Simulation summary

compound & space group & method & result \\
\hline
cubic antiperovskite La$_3$AlN(110) surface & - & DFT (r2SCAN) & work function 2.15 eV \\
tetragonal Pd$_8$Ge(301) surface & No. 139 & BEEF-vdW, on RPBE's structures & adsorption energy of H by BEEF-vdW -0.29 eV; adsorption energy of S by BEEF-vdW -1.33 eV; adsorption energy of H less that of S by BEEF-vdW 1.04 eV \\